Calculated properties

Formula; System; Theory; Remark; E_ads of the molecule (negative = bound) [eV]
amorphous SiO2 with 4.1 OH/nm²; "tetrakis(dimethylamido)hafnium adsorbed on a full inhibitor layer of trimethoxy(phenyl)silane (bound by SiPh(OMe)3 + H* → SiC8H11O2* + CH4O; 2.1 per nm²), less one molecule per cell,, 1.45 nm² cell"; ωB97M-V//r2SCAN+rVV10; "not checked against measurements; one patch of a glass that a learned potential made; the reference layer relaxed to a lower form; the slab has a lower form"; -1.12